First-principles data

compound, space group, system, method, remark, result, experimental value
ordered Ta₀.₅Nb₀.₅N, "P-6m2, No. 187", +3% biaxial strain in the (11-20) plane, GGA-PBEsol, -, DOS within ~0.2 eV of E_F 0.189 states/eV per atom; Fermi-surface average of v_F 3.968 10⁵ m/s, -
ZnV₂Se₄, "Fd-3m, No. 227", -, GGA-PBE, -, average volume per atom 21 Å³ per atom, -
MgZn₂O₃, "P3m1, No. 156", P3m1 order with 17% unlike pairs, rigid-ion Morse (force field), -, average volume per atom 12 Å³ per atom, -
vacancy-ordered double perovskite Cs₂SnI₆, -, -, WC, without LO-TO splitting, ω_max(Γ) 163 1/cm, -
Sn4PtSe10, P-3m1, -, rev-vdW-DF2, -, DOS within ~0.4 eV of E_F 0.163 states/eV per atom, -
W2Ti2SeSTe6, Pm, "+1.5% biaxial strain in the (001) plane, other dimensions held", rev-vdW-DF2, -, DOS within ~0.4 eV of E_F 0.433 states/eV per atom; strain energy 4.190 meV/atom; average in-plane stress (tensile positive) 1.882 GPa, -
TiO₂, "P3₂21, No. 154", -, r²SCAN, -, conduction-band effective mass 1.23 m0, "TiO2 (anatase, I41/amd): electron mass 1 m_e (single crystal)"
Sb₂SSeI₂, "Pmn2₁, No. 31", -3% biaxial strain in the (001) plane, PBE+D3(BJ), -, conduction-band effective mass 0.27 m0, -
Ca2TiZrO6, P4/mmm, -, SevenNet-l3i5 (machine-learned potential), without LO-TO splitting, ω_max(Γ) 833 1/cm, -
wurtzite InSb, P63mc, -0.5% biaxial strain in the (11-20) plane, PBE+D3(BJ), -, strain energy 0.428 meV/atom; average in-plane stress (tensile positive) -0.377 GPa, -
Ti₂CN, "R-3m, No. 166", at 2.5 GPa, GGA-PBEsol, -, DOS within ~0.2 eV of E_F 0.319 states/eV per atom; Fermi-surface average of v_F 6.189 10⁵ m/s, -
Ru₇Rh, "Amm2, No. 38", -, GFN1-xTB (tight binding), -, average volume per atom 14 Å³ per atom, -
GeSiO4, C2, -1.5% uniaxial strain along [001], PBE+D3, -, calculated minimum direct band gap 4.135 eV, -
VTe₂, -, 2D sheet, GGA-PBEsol, doubtful, DOS within ~0.2 eV of E_F 0.609 states/eV per atom; spin polarization ratio near the Fermi energy 16.35 %, -
Mn2STe, Pm, -, HSE, -, calculated energy gap 1.2 eV, -
Ti₄PtPd₃Si₈, "Pm, No. 6", +3.6% shear strain between [010] and [001], GGA-PBE, -, mean NN distance 2.482 angstrom; minimum first-shell coordination distance d_min of Pt 2.438 angstrom; longest Pt bond length in the first coordination shell 2.704 angstrom, -
TiHfCSi, "R3m, No. 160", at 6 GPa, GGA-PBE, -, average volume per atom 14 Å³ per atom, -
ordered Pd₂Ge₀.₅Sn₀.₅, "P-6m2, No. 187", -, GGA-PBEsol, -, average volume per atom 16 Å³ per atom, -
ordered PbS₀.₅Se₀.₅, "P4/nmm, No. 129", "-2.4% uniaxial strain along [001], other dimensions held", r²SCAN, -, mean NN distance 2.936 angstrom; minimum first-shell coordination distance d_min of Pb 2.898 angstrom; longest Pb bond length in the first coordination shell 3.041 angstrom, -
Ir₂Se₃, "Pbcn, No. 60", +3% biaxial strain in the (001) plane, SevenNet-0 (machine-learned potential), -, average volume per atom 19 Å³ per atom, -
AgMnMo₂O₈, "P2/c, No. 13", -, PBE+U, -, net magnetization 0.3 μB per atom, -
Ta₂WVP₄, "P3m1, No. 156", -, SevenNet-l3i5 (machine-learned potential), -, E_form -0.8 eV atom⁻¹, -
LiCu₆Cd, "P4/mmm, No. 123", -, PET-OMat-S (machine-learned potential), -, softest optical mode frequency at q = 0 (negative if unstable) 89.49 1/cm, -
ordered GaP₀.₇₅As₀.₂₅, "P-4m2, No. 115", -2.4% biaxial strain in the (001) plane, SevenNet-l3i5 (machine-learned potential), -, softest optical mode frequency at q = 0 (negative if unstable) 73.74 1/cm, -